Calculated properties

formula & space group & case & functional & computed smallest direct gap [eV] \\
\hline
defect chalcopyrite Al$_2$HgTe$_4$ & - & with the lattice vectors of HgGa$_2$Te$_4$ & HSE06@PBE & 1.943 \\
Cd2TiSiO6 & Fm-3m & - & r2SCAN+D3(BJ) & 1.307 \\
TiHfPb$_2$O$_6$ & P4mm & biaxial ε$_∥$ = +3%, (001) plane & DFT (LDA) & 2.484 \\
In2SeS & R3m & - & DFT (LDA) & 0.387 \\